DFT (PBEsol) gives Cs2RbScF6 in Fm-3m, cubic a calculated smallest direct gap of 6.710 eV.

DFT (PBEsol) gives CsRb3I8 in Cm, monoclinic a density of 3.852 g/cm³, a mean distance to the nearest neighbour of 3.265 Å, a lattice constant a of 20.90 Å, a lattice constant b of 6.823 Å, a lattice constant c of 9.539 Å and a β of the conventional cell of 117.1 °.

DFT (r2SCAN) gives Cs2K2NaLi3Te4 in Fmm2, orthorhombic a density of 3.570 g/cm³, a mean distance to the nearest neighbour of 3.166 Å, a lattice constant a of 10.03 Å, a lattice constant b of 10.08 Å, a lattice constant c of 16.53 Å and a mean distance from Na to its 4 nearest neighbours of 3.038 Å.

DFT (r2SCAN) predicts that GaAlSb2 in C2/m, monoclinic has a calculated smallest direct gap of 0.720 eV.

PET-MAD-S 1.6 (machine-learned potential) predicts that Be2Sn2P3Sb in C2, monoclinic has a lowest optical phonon at the zone centre (negative if imaginary) of 93.57 cm⁻¹.

LC-ωPBE+SOC predicts that Mg2Zn5STe6 in R3m (on the lattice of Cd2Zn5STe6) has a calculated smallest direct gap of 5.748 eV.

HISS gives C54 RuAl2 (+0.75% axial strain in the [010] direction) a volume of 13.5 Å³ per atom.

DFT (r2SCAN) predicts that Cu2CdGeTe4 in I-42m (-1.6% uniaxial strain along [001]) has a volume of 28.5 Å³ per atom.

HSEsol gives Hf4CO in P2/m, monoclinic a density of states within about 0.2 eV of the Fermi level of 0.553 states/eV per atom.

PET-MAD-S 1.6 (machine-learned potential) predicts that Sc4In2CN in P-3m1 has a shear modulus (Hill average) of 63.60 GPa, a Young's modulus (Hill average) of 151.3 GPa, an elastic constant C11 of 170.8 GPa, an elastic constant C12 of 44.36 GPa, an elastic constant C13 of 29.64 GPa and an elastic constant C33 of 183.2 GPa.

DFT (r2SCAN) gives MgZnSeS in P1, triclinic (biaxially strained by +2.4% in the (001) plane, cell otherwise fixed) a mean distance to the nearest neighbour of 2.434 Å, a shortest distance from S to its first shell of neighbours of 2.341 Å and a longest distance from S to its first shell of neighbours of 2.551 Å.

DFT (r2SCAN) gives Nb2RuAl3 in P6_3/mmc, hexagonal a volume of 15.5 Å³ per atom.

hybrid DFT (HSE06) predicts that SrMoF6 in C2/m, monoclinic (biaxial ε∥ = +0.75%, (100) plane) has a net magnetic moment of 0.25 μB per atom.

PET-OMat-S (machine-learned potential) predicts that BaAuCu in P-6m2, hexagonal has a formation energy of -0.44 eV per atom.

N12 predicts that wurtzite-derived Mg2PN3 has a lowest optical phonon at the zone centre (negative if imaginary) of 238.6 cm⁻¹, a mean electronic relative permittivity of 4.058 and a long-wavelength refractive index (mean over directions) of 2.014.

DFT (PBEsol) gives Ti3Ru in Cmcm, orthorhombic a transverse speed of sound in a polycrystal of 2.974 km/s and an elastic Debye temperature of 401.5 K.